Computed values

compound	symmetry	system	functional	¹⁴N HFC principal value Aii (lowest in magnitude) [MHz]	¹⁴N principal hyperfine coupling constant (middle by magnitude) [MHz]	principal ¹⁴N hyperfine coupling constant of largest magnitude [MHz]	part of the ¹⁴N hyperfine constant a_iso due to core-electron spin polarization [MHz]
wurtzite AlN	-	Mg_Al-Zn_Al pair, charge -1, spin 1/2, about Cs symmetry, nucleus: N with 3 Al at 1.85 to 1.86 Å and 1 Mg at 2.07 Å, 3.15 Å from the atom with the most spin	HSE06 hybrid DFT	0.66	0.68	9.89	-2.97
wurtzite GaN	P63mc	Ca on Ga's site next to Cd on Ga's site, charge -1, spin 1/2, about Cs symmetry, nucleus: N with 4 Ga at 1.93 to 1.96 Å, 2.91 Å from the atom with the most spin, mean of 2 alike	HSE06 hybrid DFT	0.61	0.63	7.18	-2.09